When the third transition state in the aqueous cleavage of the Ge-Ge bond of Ge(OH)3-GeH3 (a cluster model of germanium) by HF2⁻ (3 further explicit waters, etchant at 1 mol/L, associative path; at this point: H transfer) is calculated with B3LYP-D4/C-PCM, the Ge(central)–Ge(leaving) bond length is 4.363 angstrom and the magnitude of the unstable-mode frequency is 1006 cm-1. We ran B3LYP-D4/C-PCM on the third transition state in the aqueous cleavage of the Ge-Ge bond of GeH2(GeH3)-GeH3 (a cluster model of germanium) by NH3 (3 further explicit waters, etchant at 1 mol/L, direct path with no adduct; at this point: H transfer) and found that its Ge(central)–Ge(leaving) bond length is 4.350 angstrom and its magnitude of the unstable-mode frequency is 1377 cm-1. We ran B3LYP-D4/C-PCM on the second transition state in the aqueous oxidation of the Ge-Ge bond of GeH(SiH3)2-GeH3 (a cluster model of SiGe) by HO2⁻ (3 further explicit waters, etchant at 1 mol/L, multistep oxidation; at this point: Ge-O forms and O-O breaks) and found that its Ge(central)–Ge(leaving) bond length is 5.372 angstrom, its magnitude of the unstable-mode frequency is 495 cm-1, its r(Ge–O, forming) is 2.794 angstrom and its angle θ between the incipient bond and the bond to the leaving group (LG) is 14 degrees. We ran B3LYP-D4/C-PCM on the intermediate in the aqueous cleavage of the Ge-Ge bond of Ge(GeH3)(OH)2-GeH3 (a cluster model of germanium) by HF2⁻ with NH4⁺ (3 further explicit waters, etchant at 1 mol/L, its parts already together, direct path with no adduct; at this point: with the bond broken and a new group on the center) and found that its Ge(central)–Ge(leaving) bond length is 4.234 angstrom, its Ge–F bond distance (new bond) is 1.790 angstrom and its bond angle between the newly attached and departing groups is 158 degrees. We ran B3LYP-D4/C-PCM on the third transition state in the aqueous cleavage of the Ge-Ge bond of Ge(GeH3)(OH)2-GeH3 (a cluster model of germanium) by H2F3⁻ (3 further explicit waters, etchant at 1 mol/L, associative path; at this point: 2 H transfers) and found that its Ge(central)–Ge(leaving) bond length is 4.161 angstrom and its magnitude of the unstable-mode frequency is 1236 cm-1. We ran B3LYP-D4/C-PCM on the second transition state in the aqueous cleavage of the Ge-Ge bond of Ge(GeH3)(OH)2-GeH3 (a cluster model of germanium) by water (helped by ethylenediamine) (3 further explicit waters, etchant at 1 mol/L, associative path; at this point: Ge-Ge breaks) and found that its Ge(central)–Ge(leaving) bond length is 3.193 angstrom and its magnitude of the unstable-mode frequency is 70 cm-1. When the first intermediate in the aqueous cleavage of the Ge-Ge bond of Ge(GeH3)(OH)2-GeH3 (a cluster model of germanium) by OH⁻ with N(CH3)4⁺ (3 further explicit waters, etchant at 1 mol/L, its parts already together, associative path; at this point: adduct) is calculated with B3LYP-D4/C-PCM, the Ge(central)–Ge(leaving) bond length is 2.451 angstrom. When the intermediate in the aqueous cleavage of the Ge-Ge bond of GeH3-GeH3 (a cluster model of germanium) by HF2⁻ (3 further explicit waters, etchant at 1 mol/L, direct path with no adduct; at this point: with the bond broken and a new group on the center) is calculated with B3LYP-D4/C-PCM, the Ge(central)–Ge(leaving) bond length is 3.482 angstrom, the Ge–F bond distance (new bond) is 1.887 angstrom and the bond angle between the newly attached and departing groups is 159 degrees. When the transition state in the aqueous cleavage of the Ge-Ge bond of Ge(GeH3)(SiH3)(OH)-GeH3 (a cluster model of SiGe) by HF (3 further explicit waters, etchant at 1 mol/L, direct path with no adduct; at this point: Ge-F forms, Ge-Ge breaks and 2 H transfers) is calculated with B3LYP-D4/C-PCM, the Ge(central)–Ge(leaving) bond length is 3.795 angstrom, the magnitude of the unstable-mode frequency is 605 cm-1, the r(Ge–F, forming) is 1.836 angstrom and the angle θ between the incipient bond and the bond to the leaving group (LG) is 176 degrees. We ran B3LYP-D4/C-PCM on the first transition state in the aqueous cleavage of the Ge-Ge bond of GeH(OH)2-GeH3 (a cluster model of germanium) by HF2⁻ (3 further explicit waters, etchant at 1 mol/L, associative path; at this point: Ge-F forms) and found that its Ge(central)–Ge(leaving) bond length is 2.428 angstrom, its magnitude of the unstable-mode frequency is 51 cm-1, its r(Ge–F, forming) is 2.514 angstrom and its angle θ between the incipient bond and the bond to the leaving group (LG) is 83 degrees. When the first transition state in the aqueous cleavage of the Ge-Ge bond of Ge(GeH3)(OH)2-GeH3 (a cluster model of germanium) by OH⁻ with N(CH3)4⁺ (3 further explicit waters, etchant at 1 mol/L, its parts already together, associative path; at this point: Ge-O forms) is calculated with B3LYP-D4/C-PCM, the Ge(central)–Ge(leaving) bond length is 2.445 angstrom, the magnitude of the unstable-mode frequency is 42 cm-1, the r(Ge–O, forming) is 3.112 angstrom and the angle θ between the incipient bond and the bond to the leaving group (LG) is 76 degrees. We ran B3LYP-D4/C-PCM on the intermediate in the aqueous cleavage of the Ge-Ge bond of GeH2(GeH3)-GeH3 (a cluster model of germanium) by water (helped by NH3) (3 further explicit waters, etchant at 1 mol/L, direct path with no adduct; at this point: with the bond broken and a new group on the center) and found that its Ge(central)–Ge(leaving) bond length is 4.431 angstrom, its Ge–O bond distance (new bond) is 1.843 angstrom and its bond angle between the newly attached and departing groups is 43 degrees.